TiN on nitride planes Al·Al·Al·Al·Al·Al·Al·Al·Ga·Ga·Ga on GaN at −1% strain, In in channel plane 2 / PBEsol (remark: planes in order from the GaN) / sheet density: 15.4 10¹²/cm² / mean barrier height: 1.78 eV / least buckling of a nitride plane: 0.58 Å / depth of the electron gas: 3.64 Å / subband splitting: 0.919 eV
NbC on nitride planes Al·Al·Al·Al·Al·Al·Al·Al·Al·Al·Ga·Ga on GaN at +0.5% strain, In in channel plane 5 / PBEsol (remark: planes in order from the GaN) / sheet density: 18.0 10¹²/cm² / mean barrier height: 2.01 eV / least buckling of a nitride plane: 0.56 Å / depth of the electron gas: 9.60 Å / subband splitting: 0.854 eV
NbN on nitride planes Al·Al·Al·Al·Ga·Al·Al·Al·Ga·Al·Al on GaN at +0% strain, In in channel plane 4 / LDA (remark: planes in order from the GaN) / sheet density: 23.1 10¹²/cm² / mean barrier height: 1.56 eV / least buckling of a nitride plane: 0.54 Å / depth of the electron gas: 7.46 Å / subband splitting: 1.01 eV
TiC/AlN (14 ML)/GaN at −2.2% strain with In in channel layer 2 / PBEsol (remark: planes in order from the GaN) / sheet density: 19.5 10¹²/cm² / mean barrier height: 2.32 eV / least buckling of a nitride plane: 0.60 Å / depth of the electron gas: 3.62 Å / subband splitting: 1.05 eV
Sc-capped stack of 12 AlN planes on GaN (strain −2.4%, channel plane no. 3 containing In) / PBE (remark: planes in order from the GaN) / sheet density: 33.0 10¹²/cm² / mean barrier height: 1.70 eV / least buckling of a nitride plane: 0.61 Å / depth of the electron gas: 5.93 Å / subband splitting: 1.20 eV
MoN on nitride planes Al·Al·Al·Al·Al·Ga on GaN at −2% strain, In in channel plane 2 / PBE (remark: planes in order from the GaN) / sheet density: 16.9 10¹²/cm² / least buckling of a nitride plane: 0.61 Å / depth of the electron gas: 3.84 Å / subband splitting: 0.997 eV
Hf on nitride planes Al·Ga·Al·Al·Ga·Al·Al·Ga·Al·Al on GaN at −1% strain / PBE (remark: planes in order from the GaN) / sheet density: 9.45 10¹²/cm² / mean barrier height: 1.05 eV / least buckling of a nitride plane: 0.59 Å / depth of the electron gas: 13.3 Å / subband splitting: 0.315 eV
Zr on nitride planes Al·Al·Al·Al·Al·Al·Al·Al·Al·Al·Al·Al·Al on GaN at +0% strain, In in channel plane 2 / PBE (remark: planes in order from the GaN) / sheet density: 43.4 10¹²/cm² / mean barrier height: 1.32 eV / least buckling of a nitride plane: 0.57 Å / depth of the electron gas: 3.65 Å / subband splitting: 0.884 eV